Simulation summary

CsLiBe2I3Br3 (space group P1) | r2SCAN+rVV10 | ΔE_f -1.25 eV per atom
Dy2S3 (space group Pnma) | DFT (r2SCAN) | ΔE_f -2.40 eV per atom
NaPtAlO4 (space group Imma) | DFT (r2SCAN) | ΔE_f -1.90 eV per atom
K2F (space group P-3m1) | DFT (r2SCAN) | ΔE_f -1.85 eV per atom
Y4Zr3O12 (space group P-1) | DFT (r2SCAN) | ΔE_f -3.84 eV per atom
SrScRhO4 (space group Pnma) | DFT (r2SCAN) | ΔE_f -2.60 eV per atom
CaHf6TiCo6PtSb7As (space group R3m) | DFT (r2SCAN) | ΔE_f -0.78 eV per atom
TlNbI4Br2 (space group P1) | r2SCAN+rVV10 | ΔE_f -0.70 eV per atom
Li2ZnTiO4 (space group Pmn21) | r2SCANh | ΔE_f -2.56 eV per atom
scandium(III) selenide (space group R-3m) | DFT (r2SCAN) | ΔE_f -1.90 eV per atom
HfTa2Sb (space group Cmcm) | DFT-PBEsol | ΔE_f -0.28 eV per atom
Li4Au2InSn (space group I-42d) | DFT (r2SCAN) | ΔE_f -0.54 eV per atom
TaWSi4 (space group P4/nmm) | DFT (r2SCAN) | ΔE_f -0.35 eV per atom
Nb2CN (space group P63/mmc) | DFT (r2SCAN) | ΔE_f -0.93 eV per atom
MgHf2N3 (space group Immm) | DFT (r2SCAN) | ΔE_f -1.79 eV per atom
Sc2Si4O11 (space group C2) | DFT (r2SCAN) | ΔE_f -3.26 eV per atom
Bi4Pt4O13 (space group F-43m) | DFT (r2SCAN) | ΔE_f -0.90 eV per atom
platinum diselenide (space group R-3m) | r2SCAN+D4 | ΔE_f -0.42 eV per atom
ZnInNS (space group R3m) | r2SCAN+rVV10 | ΔE_f -0.52 eV per atom
delafossite palladium cobaltate | DFT (r2SCAN) | ΔE_f -1.07 eV per atom
Na2ZnSnGe4 (space group I-42d) | DFT (r2SCAN) | ΔE_f -0.12 eV per atom
Be2BAsSeS (space group P3m1) | DFT (r2SCAN) | ΔE_f -0.65 eV per atom
PaGe2 (space group Cmmm) | DFT (r2SCAN) | ΔE_f -0.49 eV per atom
ThPt3Be (space group P4mm) | DFT-PBEsol | ΔE_f -1.01 eV per atom